Simulation summary

1. LaNb₂Ge₂ (I4/mmm): DFT-r2SCAN permittivity at 633 nm (ε1) 5.2, permittivity at 633 nm (ε2) 25
2. PdGeTe (Pca2₁): DFT-r2SCAN permittivity at 633 nm (ε1) 6.1, permittivity at 633 nm (ε2) 32
3. FeCo₅ (Cmmm): DFT-r2SCAN permittivity at 633 nm (ε1) -8.0, permittivity at 633 nm (ε2) 24
4. Hf₃Zr₃AlSb₂ (P-62m): DFT-r2SCAN permittivity at 633 nm (ε1) -3.4, permittivity at 633 nm (ε2) 23
5. Tb2Pd2Pb (P4/mbm): DFT-r2SCAN permittivity at 633 nm (ε1) 0.47, permittivity at 633 nm (ε2) 17
6. W2Ru5Ir (Amm2): DFT-r2SCAN permittivity at 633 nm (ε1) 16, permittivity at 633 nm (ε2) 38
7. BaPd₂BiAs (P2₁/m): DFT-r2SCAN permittivity at 633 nm (ε1) -4.7, permittivity at 633 nm (ε2) 9.0
8. InSb₄Te₇ (P-3m1): r2SCAN+rVV10 permittivity at 633 nm (ε1) 3.7, permittivity at 633 nm (ε2) 44
9. Y₃RhCu₂ (P-3m1): DFT-r2SCAN permittivity at 633 nm (ε1) -3.8, permittivity at 633 nm (ε2) 8.6
10. Ni₄Al₃Si (P4/mmm): DFT-r2SCAN permittivity at 633 nm (ε1) 3.5, permittivity at 633 nm (ε2) 9.8
11. La5YAg6 (Cmmm): DFT-r2SCAN permittivity at 633 nm (ε1) -3.5, permittivity at 633 nm (ε2) 10
12. CaTiPd₆ (P4/mmm): DFT-r2SCAN permittivity at 633 nm (ε1) -8.7, permittivity at 633 nm (ε2) 32
13. NbIr₅ (Cmmm): DFT-r2SCAN permittivity at 633 nm (ε1) -4.0, permittivity at 633 nm (ε2) 41
14. Ti₃ReRh₂ (P4/mmm): DFT-r2SCAN permittivity at 633 nm (ε1) 9.8, permittivity at 633 nm (ε2) 29
15. Ni2PtSi4 (R-3m): DFT-r2SCAN permittivity at 633 nm (ε1) -1.1, permittivity at 633 nm (ε2) 14
16. Y₅Ag₄Au (P4/mmm): DFT-r2SCAN permittivity at 633 nm (ε1) -3.8, permittivity at 633 nm (ε2) 6.0